Computed values

A (110) film of AlAs (about 10 Å thick, with Sb for the outermost As) was studied in PBE0@PBE, where its calculated direct gap E_g,dir equals 2.300 eV.

Within MACE-MPA-0+D3(BJ) (machine-learned potential), a neutral S vacancy (V_{S}) in hexagonal WSTe (P-6m2) (24-site supercell, all Δμ = 0 relative to the elemental phases) is found to have a defect formation enthalpy ΔH_f of 3.73 eV.

Within SevenNet-0 (machine-learned potential), the (110) facet of cubic Fe2RuPb (Fm-3m) (6.5 Å thin film) is found to have a surface energy γ of 0.83 J m⁻².

Within GGA-PBEsol, the (11-20) facet of hexagonal AgAuIn2O4 (P-6m2) (8.2 Å thin film) is found to have a mean nearest-neighbor separation of 2.055 Å, a film thickness measured between the outermost atomic centers of 6.628 Å and a smallest interatomic separation of 2.008 Å.

Neutral interstitial S (S_{i}) in orthorhombic ordered W0.25Mo0.75S2 (Imm2) (24-site supercell) was studied in PBE+D3(BJ), where its max. displacement of host atoms equals 0.983 Å.

trigonal InGaAlAs3 (P3m1) was studied in r²SCAN, where its atomic volume equals 24.6 Å³ per atom.

The (0001) facet of trigonal Au3Mg2 (P-3m1) (16.8 Å thin film) was studied in LDA (VWN) (remark: doubtful), where its electronic density of states near the Fermi level (within about 0.2 eV) equals 0.376 states/eV per atom.

CdCl2-type cadmium bromide (R-3m) was studied in PBE+D3(BJ), where its atomic volume equals 29.0 Å³ per atom.

The (110) facet of vacancy-ordered double perovskite cesium hexabromoplatinate (15.0 Å thin film) was studied in PET-OMat-S (machine-learned potential), where its surface energy γ equals 0.06 J m⁻².

Within PET-OMAD-S (machine-learned potential), Sc3In2GaN6 (C2/m) is found to have a bulk modulus B of 195 GPa.

Within PET-OMat-S (machine-learned potential), substitutional Sb on the Mg site (Sb_{Mg}) in trigonal MgCd2ZnO4 (P3m1) (substituted fraction x = 1/4) is found to have an energy of substitution of 3.66 eV.

Within r²SCAN, substitutional C on the P site (C_{P}) (site 1 of 2) in trigonal Al6P5N (P31m) (substituted fraction x = 1/15) is found to have an energy of substitution of 2.25 eV.

Within SCAN, the (11-20) facet of trigonal MgZnSSe (P3m1) (4.1 Å thin film) is found to have an electron affinity (EA) of 3.07 eV.

monoclinic Ni3Ru5Ge2Si2 (Pm) was studied in DFT-LDA (remark: doubtful: it includes the strain energy of another functional's geometry), where its energy of mixing ΔE_mix (reference states: Ni4GeSi and Ru4GeSi, both in space group Pmn21) equals 38.43 meV per atom.

Zn substituting for Au in A15 Ta3Au (Pm-3n) (12.5% Zn) was studied in GGA-PBEsol, where its electronic density of states near the Fermi level (within about 0.4 eV) equals 1.028 states/eV per atom.

Zn4CdHgS6 (Pm) was studied in Stillinger-Weber (force field), where its bulk modulus B equals 82 GPa.